DFT results

Compound	Case	Theory	Remark	Result
amorphous HfO2 with 6.7 OH per nm²	reaction O-H* + GaCl3 → O-GaCl2* + HCl at a full inhibitor layer of (dimethylamino)trimethylsilane (bound by SiMe3(NMe2) + H* → SiC3H9* + C2H7N; 2.5 per nm²), 1.19 nm² cell	r2SCAN+rVV10	not checked against measurements; from a constrained structure, not a true saddle; one patch of a glass that a learned potential made; the top may be a constrained point on the way into the layer	transition-state energy (relative to the separated reactants) -0.38 eV; shift of the transition-state energy by the inhibitor (inhibited less uninhibited surface, each at its best site) 0.83 eV
clean cobalt (0001) surface	bis(ethylcyclopentadienyl)ruthenium adsorbed on a full inhibitor layer of butylphosphonic acid (bound by BuPO3H2 → PC4H10O3* + ½ H2; 5.4 per nm²), less one molecule per cell,, surface cell area 1.47 nm², p = 10 Pa	transition-state theory on r2SCAN+rVV10	not checked against measurements; with estimated vibrations	log10 of the equilibrium fractional coverage by the intact molecule, ignoring reactions (250 °C) -9.4
model SiOCH: methylated a-SiO2, 2.8 Si-CH3 nm⁻², 1.4 OH nm⁻²	reaction O-H* + Ru(tmm)(CO)3 → O-Ru(CO)3(tmm·H)* (Ru(tmm)(CO)3 = tricarbonyl(trimethylenemethane)ruthenium) at a full inhibitor layer of 1,3-diisopropylimidazol-2-ylidene (bound by IiPr + H* → C9H17N2*; 0.7 per nm²), surface cell area 1.45 nm², p = 10 Pa	transition-state theory on optB88-vdW//r2SCAN+rVV10	not checked against measurements; one patch of a glass that a learned potential made; the product can fall back, so it assumes a further step that takes 1 s; the slab may have a lower form; with estimated vibrations	log10 of the net rate per site in s⁻¹, ignoring competing reactions (150 °C) -25.0; log10 of the net rate per site in s⁻¹, ignoring competing reactions (250 °C) -22.9; log10 of the net rate per site in s⁻¹, ignoring competing reactions (350 °C) -21.5
clean copper (111) surface	reaction C5H7N2* + H2 → IMe + H* at a full inhibitor layer of 1,3-dimethylimidazol-2-ylidene (bound by IMe → C5H7N2* + ½ H2; 3.4 per nm²), 1.48 nm² of surface per supercell	RPBE//r2SCAN+rVV10	r2SCAN+rVV10 missed its lab check on layers' densities and losses	reaction energy (from the separated reactants to the adsorbed products) -0.63 eV; reaction energy (from the separated reactants to the separated products) -1.35 eV; reaction energy (from the separated reactants to the separated products, with the surface annealed) -1.46 eV; desorption energy of the gaseous product -0.72 eV
clean (100) surface of TiN	SiH3(NSi2H6) adsorbed on a full inhibitor layer of aniline (bound by aniline → C6H6N* + ½ H2; 4.5 per nm²), less one molecule per cell,, 1.78 nm² of surface per supercell	r2SCAN+rVV10	-	shortest distance from the molecule's H to the surface's Ti 1.84 Å; shortest distance from the molecule's Si to the surface's N 2.01 Å; shortest distance from the molecule's Si to an inhibitor's N 1.93 Å; height of the precursor's Si above the undisturbed layer's top heavy atom -3.7 Å; net Bader charge of the adsorbed molecule 0.17 e
0.25 ML O(hcp)/Ru(0001) in the (2×2) phase	reaction HfCl4 → HfCl3* + Cl* at a full inhibitor layer of butanethiol (bound by BuSH → C4H9S* + ½ H2; 5.7 per nm²), less one molecule per cell,, 1.76 nm² of surface per supercell	optB88-vdW//r2SCAN+rVV10	not checked against measurements; from a constrained structure, not a true saddle; the inhibitors move aside, over an unknown barrier; the reference layer relaxed to a lower form; the top may be a constrained point on the way into the layer	transition-state energy (relative to the separated reactants) 0.31 eV; shift of the transition-state energy by the inhibitor (inhibited less uninhibited surface, each at its best site) 2.22 eV
clean tungsten (110) surface	reaction Hf(NMe2)4 → C8H23HfN4* + H* (by C-H scission; Hf(NMe2)4 = tetrakis(dimethylamido)hafnium) at a full inhibitor layer of phenol (bound by phenol → C6H5O* + ½ H2; 2.7 per nm²), 1.48 nm² of surface per supercell	r2SCAN+rVV10	-	Bader charge of the reacting W atom at the transition state 0.11 e; Bader charge of the reacting C atom at the transition state 0.52 e; Bader charge of the reacting H atom at the transition state -0.34 e
clean molybdenum (110) surface	reaction [C4H9S]* + AlCl3 → Cl* + [C4H9S]AlCl2* at a full inhibitor layer of butanethiol (bound by BuSH → C4H9S* + ½ H2; 5.9 per nm²), less one molecule per cell,, 1.54 nm² of surface per supercell	r2SCAN+rVV10	-	Bader charge of the reacting Mo atom at the transition state 0.16 e; Bader charge of the reacting S atom at the transition state -0.67 e; Bader charge of the reacting Al atom at the transition state 1.62 e; Bader charge of the reacting Cl atom at the transition state -0.79 e
a-Si3N4 surface bearing 4.3 NH2 groups and 4.3 NH groups per nm²	reaction NH2* + HexSH → C6H13S* + NH3 (HexSH = hexanethiol), surface cell area 1.16 nm², p = 10 Pa	transition-state theory on r2SCAN+rVV10	this method missed its lab check on sticking probabilities; its edge-sharing tetrahedra may be unusually reactive; one patch of a glass that a learned potential made; the slab has a lower form	log10 of the reverse rate constant in s⁻¹ (250 °C) 1.1
amorphous Ta2O5 with 4.7 OH per nm² after the reaction O-H* + Ru(EtCp)(NC4H4) → O-Ru(EtCp)* + pyrrole	reaction Ru(EtCp)* + H2 → RuH* + EtCpH, surface cell area 1.27 nm², p = 10 Pa	transition-state theory on ωB97M-V//r2SCAN+rVV10	not checked against measurements; one patch of a glass that a learned potential made; the slab has a lower form	Arrhenius activation energy of desorption of the gaseous product (250 °C) 1.79 eV; log10 of the rate constant of desorption of the gaseous product in s⁻¹ (250 °C) 1.6
Si(100)-(2×1) surface with one NH2 and one H per dimer and all NH2 groups aligned on one side of the row	reaction N-H* + HfCp(NMe2)3 → N-Hf(NMe2)3* + CpH (HfCp(NMe2)3 = (cyclopentadienyl)tris(dimethylamido)hafnium), 1.18 nm² of surface per supercell	rev-vdW-DF2//r2SCAN+rVV10	r2SCAN+rVV10 missed its lab check on barriers; a higher saddle may lie on the way; crowded by its periodic images	activation barrier (from the adsorbed state) 1.49 eV; transition-state energy (relative to the separated reactants) 0.82 eV
a-Al2O3 with an OH site density of 7.2 sites/nm²	reaction MoF6 → MoF5* + F* at a full inhibitor layer of ethanol (bound by EtOH + OH* → C2H5O* + H2O; 5.4 per nm²), surface cell area 1.11 nm², p = 10 Pa	transition-state theory on r2SCAN+rVV10	not checked against measurements; one patch of a glass that a learned potential made; the slab has a lower form; with estimated vibrations	log10 of the rate constant of the reaction from the adsorbed state in s⁻¹ (400 °C) 6.2
model native oxide of Mo: a-MoO3, 4.1 OH nm⁻²	reaction C4H10O3P* + H2 → BuPO3H2 + H* at a full inhibitor layer of butylphosphonic acid (bound by BuPO3H2 + OH* → PC4H10O3* + H2O; 3.4 per nm²), 1.46 nm² of surface per supercell	optB88-vdW//r2SCAN+rVV10	r2SCAN+rVV10 missed its lab check on layers' densities and losses; from a constrained structure, not a true saddle; one patch of a glass that a learned potential made; the reference surface relaxed to a lower form	activation barrier (from the adsorbed state) 1.42 eV; transition-state energy (relative to the separated reactants) 1.31 eV
bare cubic TaN(100), distorted	reaction [C5H4N]* + MoCl5 → Cl* + [C5H4N]MoCl4* at a full inhibitor layer of pyridine (bound by pyridine → C5H4N* + ½ H2; 5.2 per nm²), 1.54 nm² cell	r2SCAN+rVV10	not checked against measurements; a structure isn't fully relaxed; from a constrained structure, not a true saddle; the ideal slab's distortion is peculiar to this cell; the reference layer relaxed to a lower form	transition-state energy (relative to the separated reactants) 2.38 eV